Task: estimate the MACE-MPA-0 (machine-learned potential) result for TaNbO5 (Immm).
Answer: formation energy from the elements -2.88 eV atom⁻¹

Task: estimate the SevenNet-l3i5 (machine-learned potential) result for intermetallic Hf8Pt (I4/mmm).
Answer: formation energy from the elements -0.19 eV atom⁻¹